crystal & symmetry & system & theory & remark & result \\
\hline
GaAl3As4 & Pmm2 & Cd substituting for Al (site 1 of 2), 1 in 12 & r2SCAN & - & cell length a 4.028 Å; lattice constant b 8.059 Å; lattice parameter c 5.701 Å; average bond length at the dopant site (4 nearest neighbors) 2.598 Å; per-atom volume change ΔV/V0 1.220 % \\
triclinic La6Ge2AsTe3 & P-1 & Va_Te^{0} (site 2 of 2), 36-atom supercell & HSE12s & - & DOS near EF (about ±0.4 eV) 0.321 states/eV per atom \\
beta1-trinickel silicide & - & Cu_Ni, 1 in every 24 substituted & SOGGA & doubtful: it includes the strain energy of another functional's geometry & ΔE_sub 0.44 eV \\
SnPtS2Se2 & - & neutral Sn vacancy in a sheet, 36-atom cell & HSE06 & doubtful & ionisation energy 5.73 eV \\